Calculated properties

Within WC, monoclinic zirconium(IV) oxide in #14 is found to have a calculated band gap of 3.6 eV. In experiments on ZrO2 (P21/c), the band gap is 5.83 eV (monoclinic, direct).